Computed values

compound  system  functional  remark  result
HNEtMe adsorbed on bare Ru(0001)  non-dissociative adsorption, θ = 0.99 nm⁻²  vdW-DF2  the same calculation in r2SCAN+rVV10 missed its lab check  adsorption energy, defined as E(adsorbate/surface) − E(surface) − E(free adsorbate) -1.03 eV
PCl<sub>3</sub>/Si(100)-(2×1)-H (one H bonded to each dimer atom)  non-dissociative adsorption, θ = 0.85 nm⁻²  r2SCAN+rVV10  not checked against measurements; at best metastable, as a reacted form is lower in r2SCAN+rVV10  adsorption energy, defined as E(adsorbate/surface) − E(surface) − E(free adsorbate) -0.32 eV
pyridine adsorbed on hydroxylated α-Al2O3(0001), with 15.3 bridging OH per nm²  non-dissociative adsorption, θ = 0.73 nm⁻²  r2SCAN+rVV10  not checked against measurements  adsorption energy, defined as E(adsorbate/surface) − E(surface) − E(free adsorbate) -0.63 eV
pyridine on clean Mo(110)  non-dissociative adsorption, θ = 0.89 nm⁻²  r2SCAN+rVV10  this method missed its lab check  adsorption energy, defined as E(adsorbate/surface) − E(surface) − E(free adsorbate) -3.17 eV
O3 adsorbed on amorphous SiO2 with 4.1 F per nm²  coverage 0.69 per nm², intact  RPBE-D3//r2SCAN+rVV10  not checked against measurements; one small patch, and a learned potential made the glass; the surface is metastable, as it has a lower form  adsorption energy, defined as E(adsorbate/surface) − E(surface) − E(free adsorbate) -0.20 eV
N<sub>2</sub> on the fluorinated (001) surface of monoclinic HfO<sub>2</sub> carrying 7.6 bridging F atoms per nm²  non-dissociative adsorption, θ = 0.95 nm⁻²  r2SCAN+rVV10  not checked against measurements; one of several forms of this termination; the surface is metastable, as it has a lower form  adsorption energy, defined as E(adsorbate/surface) − E(surface) − E(free adsorbate) -0.41 eV
SF4 adsorbed on bare W(110)  coverage 0.88 per nm², intact  r2SCAN+rVV10  this method missed its lab check; at best metastable, as a reacted form is lower in r2SCAN+rVV10  adsorption energy, defined as E(adsorbate/surface) − E(surface) − E(free adsorbate) -0.41 eV
SiH<sub>3</sub>(OH) adsorbed on the clean Cu(111) surface  non-dissociative adsorption, θ = 1.14 nm⁻²  RPBE  the same calculation in r2SCAN+rVV10 missed its lab check; at best metastable, as a reacted form is lower in r2SCAN+rVV10  adsorption energy, defined as E(adsorbate/surface) − E(surface) − E(free adsorbate) -0.03 eV
HfCp(NMe2)3 adsorbed on bare Ir(111)  non-dissociative adsorption, θ = 0.98 nm⁻²  rev-vdW-DF2  the same calculation in r2SCAN+rVV10 missed its lab check  adsorption energy, defined as E(adsorbate/surface) − E(surface) − E(free adsorbate) -2.51 eV
cyclopentadiene adsorbed on Al/Ni-terminated NiAl(110)  -  r2SCAN+rVV10//rev-vdW-DF2  the same calculation in rev-vdW-DF2 missed its lab check  energy of adsorption (negative = exothermic) -0.94 eV; reaction energy of formation from gaseous CH<sub>4</sub> and gaseous H<sub>2</sub> 5.83 eV
SiCl<sub>4</sub> on clean monoclinic ZrO<sub>2</sub>(-111)  non-dissociative adsorption, θ = 0.75 nm⁻²  rev-vdW-DF2//r2SCAN+rVV10  not checked against measurements; at best metastable, as a reacted form is lower in r2SCAN+rVV10  adsorption energy, defined as E(adsorbate/surface) − E(surface) − E(free adsorbate) -1.43 eV
trisilylamine adsorbed on fluorinated wurtzite ZnO(10-10), with 11.9 F per nm²  non-dissociative adsorption, θ = 0.75 nm⁻²  r2SCAN+rVV10  not checked against measurements; the surface is metastable, as it has a lower form; a bond of the surface opens  adsorption energy, defined as E(adsorbate/surface) − E(surface) − E(free adsorbate) -0.97 eV